{"compound": "Cu(P(CH3)3)(acac)/HCHO thermal ALD of Cu on Cu(111)", "system": "doses: 10 Pa for 2 s then 100 Pa for 10 s, with 5 s purges, acac: acetylacetonate", "method": "a mean-field microkinetic model on RPBE//rev-vdW-DF2 (worse than guessing on published processes)", "remark": "this model missed its lab check; the model has no sink for the precursor's carbon, so any that stays limits growth; no growth of Cu; that may be false, as this functional puts deposition too far uphill", "net growth per cycle (GPC) of Cu at 100 °C [atoms/nm²]": 0.00, "net growth per cycle (GPC) of Cu at 200 °C [atoms/nm²]": 0.00, "net growth per cycle (GPC) of Cu at 300 °C [atoms/nm²]": 0.00, "net growth per cycle (GPC) of Cu at 400 °C [atoms/nm²]": 0.00}